crystal & symmetry & case & functional & remark & result \\
\hline
low-density non-crystalline InGaZnO$_{4}$ (mass density 5.53 g/cm³) & - & O atom (bonded to 2 In and 2 Zn; 3.43 Å from the defect) at interstitial H (charge +1; as a hydroxyl; nearest metals Zn at 2.4 Å, In at 2.6 Å, In at 2.7 Å, Ga at 2.9 Å and In at 3.4 Å) & HSE06 on r2SCAN geometries & such values missed their lab check; a learned potential made the glass; includes a lasting rearrangement of the glass & quadrupole coupling C_Q of ¹⁷O -1.35 MHz \\
H$_{2}$S adsorbed on monolayer MoS$_{2}$ (freestanding) & - & 0.72 intact molecules per nm² & r2SCAN+rVV10 & - & deformation energy of the surface 0.00 eV; deformation energy of the adsorbate 0.00 eV; interaction energy of the deformed adsorbate and surface -0.16 eV; nonlocal dispersion term of the adsorption energy -0.11 eV; zero-point energy change on adsorption 0.02 eV; highest harmonic wavenumber of the adsorbate 2705 cm-1 \\
strontium cadmium germanide (SrCdGe) & No. 62 & geometry optimized at the r²SCAN level, axis convention b < a < c & PBEsol & - & ballistic conductance per area (across the (111) plane) 0.0956 ×10¹⁵ S/m² \\
AlH(CH$_{3}$)$_{2}$F* on RuAl(100) (Al-terminated) with 13.0 F per nm² pre-adsorbed & - & lateral cell area: 1.07 nm² & rev-vdW-DF2 & the surface itself rearranges; the layer rearranges into a higher form than its reference, and a lower one may exist & shortest bond from adsorbate F to surface Al 1.82 Å; shortest bond from adsorbate H to surface Al 1.72 Å; Al-C bond length within the adsorbate 1.95 Å; Al-F bond length within the adsorbate 1.88 Å; Al-H bond length within the adsorbate 1.81 Å \\
a-SiO$_{2}$ substrate with 4.1 Si-CH$_{3}$ sites per square nanometre & - & inhibitor layer of aniline (bound by aniline → C6H6N* + H*, opening a bond of the surface), grafting density 0.7 molecules/nm², 1.45 nm² simulation cell & r2SCAN+rVV10 & one patch of a glass that a learned potential made; sensitive to the site; the slab may have a lower form; this layer may not form & fraction of the surface covered by the molecules' van der Waals spheres 0.25; diameter of the widest opening 9.8 Å; mean height of the molecules' top atoms above the surface 4.6 Å \\
one HF molecule on free-standing graphene with a divacancy whose 4 rim atoms are replaced by O & - & activated complex for permeation & r2SCAN+rVV10 & - & harmonic wavenumber of the guest with the sheet held still (highest mode) 3556 cm-1; harmonic wavenumber of the guest with the sheet held still (2nd highest mode) 995 cm-1; harmonic wavenumber of the guest with the sheet held still (3rd highest mode) 682 cm-1; harmonic wavenumber of the guest with the sheet held still (4th highest mode) 462 cm-1; harmonic wavenumber of the guest with the sheet held still (5th highest mode) 438 cm-1; imaginary wavenumber along the path with the sheet held still 218 cm-1 \\
one vanadium atom on a suspended hexagonal BN single layer with one nitrogen monovacancy & - & - & rev-vdW-DF2 on r2SCAN+rVV10 geometries & the same calculation in r2SCAN+rVV10 missed its lab check; the top is a crossing of two electronic states & energy relative to the free atom (at the transition state for passing through) -1.34 eV; energy relative to an adatom on the pristine sheet (at the transition state for passing through) -0.57 eV \\
gas-phase dissociation Hdmae → CH2NMe2 + CH2OH & - & parent molecule: 2-dimethylaminoethanol & B2GP-PLYP-D3(BJ)//ωB97X-D3(BJ) & not checked against measurements & bond dissociation energy at 0 K 3.26 eV \\
H-terminated Si(001)-(2×1) & - & band of the bend of H bonded to two Si (mixed with the bend of SiH bonded to two Si; the higher in wavenumber of 2 such; one mode per cell) at the reacting site after the step H* + H* → H2(g) (with both atoms from the first of two neighbouring top atoms that aren't dimerised (SiH-H and SiH-H); each site atom also has an outer H), A$_{cell}$ = 2.4 nm² & rev-vdW-DF2 & the product may have lower forms & harmonic wavenumber 792 cm-1 \\
polar orthorhombic (Pca21) ZrO2 with Pb on 3.12% of the cation sites and compensating vacancies on 1.56% of the O sites & - & stress-free, one quasi-random Zr31PbO63 cell, single domain, axis 1 the long one and 3 along the polarization as counted from fluorite & r²SCAN & not checked against measurements & elastic constant C11 336 GPa; elastic constant C22 357 GPa; elastic constant C33 359 GPa; elastic constant C23 117 GPa; elastic constant C13 96 GPa; elastic constant C12 124 GPa \\
N on O's site in amorphous In-Ga-Zn oxide (In:Ga:Zn = 1:1:2) & - & at an O site originally bonded to Ga at 1.79 Å, Ga at 1.85 Å, Zn at 1.94 Å & HSE06 & a learned potential made the glass; not checked against measurements, and a related check on crystals missed; one site in one model & reaction energy of filling the O vacancy (negative if favourable) (from ½N2, charge 0 when empty and -1 when filled, Fermi level at the conduction band minimum) 0.29 eV; reaction energy of filling the O vacancy (negative if favourable) (from ½N2, charge +2 when empty and -1 when filled, Fermi level at the conduction band minimum) 0.17 eV \\
amorphous InZnO_x (In/Zn = 1/3) & - & O atom (bonded to 1 In and 3 Zn at 1.91 to 2.11 Å), undefected host, quenched structure no. 4 & r²SCAN & such values missed their lab check; a learned potential made the glass & quadrupole coupling C_Q of ¹⁷O -1.20 MHz; field-gradient asymmetry η 0.31 \\
gaseous NiCl2(OMe2)⁻ & - & in loosely held pieces, anion of: dichloro(dimethyl ether)nickel & ωB97M-V//ωB97X-D3(BJ) & - & ground-state spin multiplicity 2 \\
amorphous In-Ga-Zn-O (In:Ga:Zn = 1:2:1) & - & O atom (bonded to 1 In and 2 Ga; 1.95 Å from the defect) at interstitial H (charge +1; as a hydroxyl; nearest metals Zn at 2.3 Å, Ga at 2.5 Å, In at 2.7 Å, Zn at 2.8 Å and Ga at 3.0 Å) & LAK on r2SCAN geometries & such values missed their lab check; a learned potential made the glass; includes a lasting rearrangement of the glass & quadrupole coupling C_Q of ¹⁷O 4.06 MHz \\
H-transfer step from adsorbed NH$_{2}$N to the Ir(211) surface, NH$_{2}$N* → NHN* + H* & - & - & harmonic transition-state theory on r2SCAN+rVV10//rev-vdW-DF2 & the same calculation in rev-vdW-DF2 missed its lab check on barriers & log10 of the forward rate constant in s⁻¹ (200 °C) 5.3; log10 of the forward rate constant in s⁻¹ (300 °C) 6.6; log10 of the forward rate constant in s⁻¹ (400 °C) 7.4; log10 of the backward rate constant in s⁻¹ (300 °C, per site at unit coverages) 2.0 \\
PH3 adsorbed on bare Cu(100) & - & coverage 0.99 per nm², intact & RPBE & - & shortest bond from adsorbate P to surface Cu 2.29 Å \\
4-atom Ir nucleus on a Ti(0001) substrate & - & lowest-energy geometry found, no chemical reaction with the support & PBEsol & the same calculation in r2SCAN+rVV10 missed its lab check; includes a change of the slab's own moment; the program warned about an electronic state; the slab's magnetism may be an artefact & binding energy per atom against isolated adatoms (positive if bound) -0.07 eV; energy to detach one atom as an isolated adatom -0.01 eV; energy per atom relative to the bulk metal -0.80 eV; binding energy per atom against free atoms (positive if bound) 9.18 eV; energy to split into adsorbed clusters of 2 and 2 atoms 0.21 eV \\
Si$_{0.5}$Ge$_{0.5}$(100)-(2×1), one H on each dimer atom, with 0.8 H nm⁻² subsequently substituted by I & - & A = 1.23 nm² per surface cell & r2SCAN+rVV10 & from a provisional projection; one random arrangement of the alloy & mean ICOHP of the intact back bonds to Ge, Si before the modification (surface Ge bonded to 1 I of the added atoms) -5.11 eV; mean ICOHP of the intact back bonds to Ge, Si after the modification (surface Ge bonded to 1 I of the added atoms) -5.06 eV \\
clean (0001) surface of ruthenium & - & full inhibitor layer of (diethylamino)trimethylsilane (bound by SiMe3(NEt2) → SiC7H18N* + ½ H2), grafting density 1.9 molecules/nm², 1.57 nm² simulation cell & optB88-vdW//r2SCAN+rVV10 & r2SCAN+rVV10 missed its lab check on layers' densities and losses & mean reaction energy per molecule -1.01 eV; reaction energy of putting back the most weakly held molecule -1.03 eV \\
H interstitial in 3:1:2 (In:Ga:Zn) amorphous In-Ga-Zn oxide & - & hydroxyl form, q = -1, O bound to Ga/In at 1.94/2.26 Å, next-closest O to H 2.06 Å away & r²SCAN & a learned potential made the glass; this method's wavenumbers just missed their lab check & harmonic O-H stretch wavenumber 3554 cm-1; O-H bond length 0.975 Å; Bader charge of H 0.59 e \\
H-terminated Ge(110) (apart from the reaction site) & - & band of the rock of AsH2 bonded to Ge (mixed with the wag of AsH2 bonded to Ge; one mode per cell) at the reacting site after the step AsH3(g) → AsH2* + H* (at two bonded surface atoms (bare Ge and bare Ge)), A$_{cell}$ = 1.4 nm² & r2SCAN+rVV10 & the product may have lower forms & harmonic wavenumber 610 cm-1; harmonic wavenumber with D in place of H 437 cm-1 \\
vapor-phase ligand metathesis of MoO$_{2}$I$_{2}$ with Zn(C$_{2}$H$_{5}$)$_{2}$ giving MoO$_{2}$(C$_{2}$H$_{5}$)I and Zn(C$_{2}$H$_{5}$)I & - & - & ωB97M-V//ωB97X-D3(BJ) & - & Eckart tunneling factor at the highest transition state (100 °C) 1; Eckart tunneling factor at the highest transition state (200 °C) 1; Eckart tunneling factor at the highest transition state (300 °C) 1; Eckart tunneling factor at the highest transition state (400 °C) 1 \\
MoOCl⁻ formation through loss of neutral NH$_{2}$ in DEA to gaseous MoOCl(NH$_{2}$) & - & - & CCSD(T)//ωB97X-D3(BJ) & not checked against measurements; some of this molecule's thresholds have a large triples correction; a ground state's spin is unsure & thermochemical threshold energy at 0 K 2.17 eV \\
hydroxylated m-HfO$_{2}$(001) [7.6 bridging OH nm⁻², 5.7 OH nm⁻² → Br] & - & removal of one surface atom as HfBr4(g), A = 1.05 nm² per surface cell & rev-vdW-DF2//r2SCAN+rVV10 & not checked against measurements; an upper bound & removal energy (at the easiest site found, with any ligands taken from the surface) 3.31 eV \\